r²SCAN+rVV10 gives trigonal ScAl$_{2}$AsTe$_{3}$ (space group P3m1, No. 156) a crystallographic density D$_{x}$ of 4.62 g/cm^3, an energy above the lowest-energy combination of other phases of 20 meV atom⁻¹ and a cohesive energy per atom of 4.04 eV atom⁻¹.

a learned potential, in random cells that it relaxed and DFT didn't predicts that tetragonal chromium tantalate (space group I4$_{1}$md, No. 109) (pair: Cr Ta) has a MLIP ordering energy (MLIP-relaxed cells, no DFT relaxation) of 45 meV atom⁻¹.

HSE06 predicts that monoclinic lanthanum dititanate (space group P2$_{1}$, No. 4) has a calculated lowest direct bandgap of 4.50 eV. In the lab, La2Ti2O7 (P21) shows a band gap of 3.8 eV (monoclinic perovskite).

r²SCAN gives KAlSi (space group P63/mmc) a calculated lowest direct bandgap of 0.97 eV.

r²SCAN+rVV10 gives orthorhombic silver molybdate (space group Cmcm, No. 63) a magnetization M of 0.0 μB/atom.

HSE06 predicts that orthorhombic AuAlS$_{2}$ (space group Pna2$_{1}$, No. 33) has an E$_{f}$ of -0.7 eV atom⁻¹.

r²SCAN+U+rVV10 gives Zn2In2Se5 (space group P3m1) an exfoliation energy per unit area of 47.1 meV Å⁻² and an E$_{exf}$ (no vdW term) of 29.0 meV Å⁻².

r²SCAN+U gives monoclinic CoGa$_{3}$O$_{6}$ (space group P2$_{1}$/m, No. 11) an E$_{f}$ of -1.9 eV atom⁻¹.

r²SCAN gives triclinic In$_{8}$ZrRu(BO$_{3}$)$_{10}$ (space group P1, No. 1) an E$_{f}$ of -2.3 eV atom⁻¹.

r²SCAN gives the (021) surface plane of monoclinic LaGa$_{4}$Ge$_{2}$ (space group C2, No. 5) a surface energy per unit area of 0.6 J m-2.

r²SCAN gives the (100) surface plane of cubic Th$_{6}$Pd$_{16}$In$_{7}$ (space group Fm$\bar{3}$m, No. 225) a surface energy per unit area of 1.3 J m-2.

r²SCAN gives trigonal Zn$_{3}$TeSe$_{2}$ (space group P3m1, No. 156) an atomic volume of 25 Å³ per atom.

r²SCAN predicts that orthorhombic LaRhSe$_{3}$ (space group Pnma, No. 62) has a magnetization M of 0.0 μB/atom.

r²SCAN gives Cu3AsSe4 (space group I-42m) a magnetization M of 0.0 μB/atom.

HSE06 gives Ge (space group Cmcm) a calculated lowest direct bandgap of 0.77 eV.

r²SCAN gives monoclinic Nb$_{2}$Mo$_{2}$O$_{11}$ (space group P2$_{1}$/c, No. 14) an E$_{f}$ of -2.4 eV atom⁻¹.